DFT results

Calculations on delafossite CuLaO2 (space group R-3m) with r2SCAN+U yield a modulus of elasticity in shear of 27.3 GPa and a Young's modulus (Y) of 75.4 GPa. Calculations on W4Li2O8I3Br7 (space group P-1) with r2SCAN+rVV10 yield a modulus of elasticity in shear of 17 GPa and a Young's modulus (Y) of 44 GPa. Calculations on AlInAgOF5 (space group Imma) with r2SCAN+rVV10 yield a modulus of elasticity in shear of 39 GPa and a Young's modulus (Y) of 96 GPa. Calculations on Cu4Mg4LiGe4 (space group P-43m) with DFT (PBEsol) yield a modulus of elasticity in shear of 41 GPa and a Young's modulus (Y) of 106 GPa.